Q: What does OFR2 give for Au₃V₂Nb (P4/mmm) (on the lattice of NbV2Rh3)?
A: The electronic density of states near the Fermi level (within about 0.2 eV) is 0.887 states/eV per atom.

Task: estimate the HSE result for MgZr3 (I4/mmm) (+0.75% biaxial strain in the (001) plane) (remark: doubtful: the average over energy may be far from the value at the Fermi level itself, and can even change the other way).
Answer: electronic density of states near the Fermi level (within about 0.2 eV) 0.575 states/eV per atom

Q: What does MS2 give for CdSn2Se2Te (P3m1) (+1.5% biaxial strain in the (0001) plane)?
A: The electronic density of states near the Fermi level (within about 0.2 eV) is 0.022 states/eV per atom.

Task: estimate the HSE result for L1₁-ordered CuPt (+1.5% biaxial strain in the (11-20) plane).
Answer: electronic density of states near the Fermi level (within about 0.2 eV) 0.306 states/eV per atom, Fermi velocity averaged over the Fermi surface 10.55 10⁵ m/s, E_strained − E_unstrained 7.131 meV per atom and average in-plane normal stress (+ tensile, − compressive) 5.448 GPa

Task: estimate the HISS result for Ti₃RuCN (Amm2) (on the lattice of HfTi3CN).
Answer: electronic density of states near the Fermi level (within about 0.2 eV) 0.401 states/eV per atom

Q: What does LDA give for Ba6PtAg (Amm2) (on the lattice of Ca6PtAg)?
A: The electronic density of states near the Fermi level (within about 0.2 eV) is 0.897 states/eV per atom.

Task: estimate the GGA-PBEsol result for Mo₂V₃ (R3̄m) (at 6 GPa).
Answer: electronic density of states near the Fermi level (within about 0.2 eV) 0.822 states/eV per atom

Task: estimate the HSE result for GaIn₂Ag (Cm) (remark: doubtful).
Answer: electronic density of states near the Fermi level (within about 0.2 eV) 0.284 states/eV per atom and Fermi velocity averaged over the Fermi surface 11.38 10⁵ m/s

Task: estimate the LDA result for W3Rh (Immm) (on the lattice of W3Ag).
Answer: electronic density of states near the Fermi level (within about 0.2 eV) 0.973 states/eV per atom and Fermi velocity averaged over the Fermi surface 3.377 10⁵ m/s

Q: What does r²SCAN give for AlGa₃N₂P₂ (P3m1) (-0.75% uniaxial strain along [11-20])?
A: The electronic density of states near the Fermi level (within about 0.2 eV) is 0.060 states/eV per atom, the E_strained − E_unstrained is 0.400 meV per atom and the uniaxial stress (+ tensile, − compressive) is -1.122 GPa.

Task: estimate the BEEF-vdW result for Nb₃As (Pm3̄n) (remark: doubtful).
Answer: electronic density of states near the Fermi level (within about 0.2 eV) 0.578 states/eV per atom

Task: estimate the rev-vdW-DF2 result for LaMg₃ (P6₃/mmc).
Answer: electronic density of states near the Fermi level (within about 0.2 eV) 0.882 states/eV per atom

Q: What does rVV10 give for AlIn₃As₃N (R3m)?
A: The electronic density of states near the Fermi level (within about 0.2 eV) is 0.086 states/eV per atom.

Task: estimate the SCAN+rVV10 result for CuAg (Pm3̄m) (on the lattice of PdCu).
Answer: electronic density of states near the Fermi level (within about 0.2 eV) 0.256 states/eV per atom and Fermi velocity averaged over the Fermi surface 13.68 10⁵ m/s

Q: What does LDA give for Al₇Ni (Fm3̄m) (remark: doubtful: the k-mesh, or the interpolation on it, may be too coarse)?
A: The electronic density of states near the Fermi level (within about 0.2 eV) is 0.464 states/eV per atom.

Task: estimate the LAK result for In3N2 (R-3m).
Answer: electronic density of states near the Fermi level (within about 0.2 eV) 0.111 states/eV per atom

Task: estimate the r2SCAN+SOC result for LaCuMg (P6̄2m).
Answer: electronic density of states near the Fermi level (within about 0.2 eV) 0.721 states/eV per atom

Task: estimate the optB88-vdW result for MoHfS₃Te (P3m1) (at 4 GPa).
Answer: electronic density of states near the Fermi level (within about 0.2 eV) 0.666 states/eV per atom

Task: estimate the optB88-vdW result for ZrYGe (P4/nmm).
Answer: electronic density of states near the Fermi level (within about 0.2 eV) 0.856 states/eV per atom

Q: What does GGA-PBEsol give for PdLaAs (P6₃/mmc)?
A: The electronic density of states near the Fermi level (within about 0.2 eV) is 0.437 states/eV per atom.

Q: What does GGA-PBEsol give for Ag₂K (Imma)?
A: The electronic density of states near the Fermi level (within about 0.2 eV) is 0.334 states/eV per atom, the Hill-averaged shear modulus GH is 12.12 GPa, the modulus of elasticity (Hill average) is 32.42 GPa, the polycrystalline Poisson's ratio ν (Hill average) is 0.337, the longitudinal wave velocity of the polycrystalline aggregate is 2.990 km s⁻¹ and the S-wave velocity of the polycrystalline material is 1.482 km s⁻¹.

Q: What does r2SCAN+rVV10 give for MoWTa₂C₄ (Pmm2) (on the lattice of Ta2WMoN4)?
A: The electronic density of states near the Fermi level (within about 0.2 eV) is 0.498 states/eV per atom.

Task: estimate the r²SCAN result for MgSr₅ (P6̄m2).
Answer: electronic density of states near the Fermi level (within about 0.2 eV) 1.320 states/eV per atom, orientationally averaged unscreened plasma frequency 2.396 eV, unscreened plasma energy in the basal plane 2.267 eV, Drude plasma energy ħω_p along the c axis 2.634 eV, ρ0λ averaged over transport directions 26.85 10⁻¹⁶ Ω m² and bulk resistivity × MFP, basal plane 29.45 10⁻¹⁶ Ω m²

Task: estimate the LDA result for gray As (R3̄m).
Answer: electronic density of states near the Fermi level (within about 0.2 eV) 0.051 states/eV per atom

Q: What does SCAN give for Sb₂Al₃As₅ (I4̄m2) (at 3 GPa)?
A: The electronic density of states near the Fermi level (within about 0.2 eV) is 0.161 states/eV per atom.

Q: What does LDA give for Mo2IrSi3 (P4/mmm)?
A: The electronic density of states near the Fermi level (within about 0.2 eV) is 0.618 states/eV per atom.

Task: estimate the r2SCAN+rVV10 result for ZnRhNiTa (I4̄m2).
Answer: electronic density of states near the Fermi level (within about 0.2 eV) 0.478 states/eV per atom and Fermi velocity averaged over the Fermi surface 1.735 10⁵ m/s

Q: What does r²SCAN give for Co₂LiSi (Fm3̄m) (on the lattice of MnCo2Si)?
A: The electronic density of states near the Fermi level (within about 0.2 eV) is 0.442 states/eV per atom, the Fermi velocity averaged over the Fermi surface is 4.915 10⁵ m/s and the largest local magnetic moment (spin contribution) is 0.000 μB.

Q: What does HSE03 give for ZnK₃F₆ (P1̄) (-1.5% biaxial strain in the (001) plane) (remark: doubtful: a missing or small moment may come from starting with too little spin, or none)?
A: The electronic density of states near the Fermi level (within about 0.2 eV) is 0.605 states/eV per atom.

Q: What does MS1 give for TaZnSi2 (P4/mmm) (on the lattice of TaZnAl2)?
A: The electronic density of states near the Fermi level (within about 0.2 eV) is 0.625 states/eV per atom.

Task: estimate the rVV10 result for ZrTe₂ (R3̄m) (at 4.5 GPa).
Answer: electronic density of states near the Fermi level (within about 0.2 eV) 0.340 states/eV per atom and Fermi velocity averaged over the Fermi surface 5.664 10⁵ m/s

Q: What does BEEF-vdW give for CoZnTi₄N₂ (Amm2) (-2.4% biaxial strain in the (010) plane)?
A: The electronic density of states near the Fermi level (within about 0.2 eV) is 0.581 states/eV per atom.